Q: What does hybrid DFT (HSE06) give for lanthanum orthoantimonate (001) (space group C2/c) (4.1 Å slab)?
A: The computed minimum direct band gap is 3.773 eV.

Task: estimate the GAM result for ordered ZnS₀.₂Se₀.₆Te₀.₂ (112̄0) (space group R3m) (6.0 Å slab).
Answer: computed minimum direct band gap 1.966 eV

Task: estimate the HSE12s result for beta-sodium azide (101̄0) (8.4 Å slab).
Answer: computed minimum direct band gap 2.925 eV

Task: estimate the hybrid DFT (HSE06) result for ordered Hg₀.₅Zn₀.₅S₀.₅Se₀.₅ (010) (space group Pm) (10.1 Å slab).
Answer: computed minimum direct band gap 2.033 eV